DFT results

[r2SCAN meta-GGA] tetragonal Mn5Ga2Al [No. 139]: average Mn Bader charge = 0.04 e, average Ga Bader charge = -0.35 e, average Al Bader charge = 0.48 e
[r²SCAN+U+rVV10] trigonal Cs2LiNiBr6 [No. 164]: average Cs Bader charge = 0.85 e, average Li Bader charge = 0.90 e, average Ni Bader charge = 0.99 e, average Br Bader charge = -0.60 e
[r2SCAN meta-GGA] trigonal La2IrPd3In2 [No. 156]: average La Bader charge = 1.54 e, average Ir Bader charge = -1.33 e, average Pd Bader charge = -0.81 e, average In Bader charge = 0.35 e
[r2SCAN meta-GGA] tetragonal Mg2Rh5InSi2 [No. 127]: average Mg Bader charge = 1.64 e, average Rh Bader charge = -1.13 e, average In Bader charge = 0.54 e, average Si Bader charge = 0.92 e
[r2SCAN meta-GGA] rhombohedral BaAu12Al6 [No. 166]: average Ba Bader charge = 1.38 e, average Au Bader charge = -1.06 e, average Al Bader charge = 1.89 e
[r2SCAN meta-GGA] orthorhombic Na5PS4F2 [No. 38]: average Na Bader charge = 0.88 e, average P Bader charge = 1.58 e, average S Bader charge = -1.04 e, average F Bader charge = -0.91 e
[r2SCAN meta-GGA] monoclinic Sc3RhC4 [No. 12]: average Sc Bader charge = 1.69 e, average Rh Bader charge = -0.26 e, average C Bader charge = -1.20 e
[r2SCAN meta-GGA] hexagonal Sr2Pd7Al12 [No. 174]: average Sr Bader charge = 1.35 e, average Pd Bader charge = -2.74 e, average Al Bader charge = 1.38 e
[r2SCAN meta-GGA] CoHf3Se6 [R-3]: average Co Bader charge = 0.61 e, average Hf Bader charge = 1.97 e, average Se Bader charge = -1.09 e
[r²SCAN+rVV10] monoclinic TlBaPS4 [No. 11]: average Tl Bader charge = 0.67 e, average Ba Bader charge = 1.50 e, average P Bader charge = 1.58 e, average S Bader charge = -0.94 e
[r2SCAN meta-GGA] tetragonal LiZr2Cd5 [No. 139]: average Li Bader charge = 0.86 e, average Zr Bader charge = 0.91 e, average Cd Bader charge = -0.54 e
[r²SCAN+rVV10] BaPdBi2 [Cmmm]: average Ba Bader charge = 1.24 e, average Pd Bader charge = -0.65 e, average Bi Bader charge = -0.30 e
[r²SCAN+rVV10] monoclinic KSbSeS [No. 5]: average K Bader charge = 0.81 e, average Sb Bader charge = 1.07 e, average Se Bader charge = -0.89 e, average S Bader charge = -1.00 e
[r2SCAN meta-GGA] Sc11Mg9Rh4 [Cmmm]: average Sc Bader charge = 1.17 e, average Rh Bader charge = -3.02 e
[r²SCAN+U] Co3OF5 [P-1]: average Co Bader charge = 1.63 e, average O Bader charge = -1.04 e, average F Bader charge = -0.77 e
[r2SCAN meta-GGA] trigonal Ba3InRu2O9 [No. 164]: average Ba Bader charge = 1.59 e, average In Bader charge = 2.02 e, average Ru Bader charge = 1.96 e, average O Bader charge = -1.19 e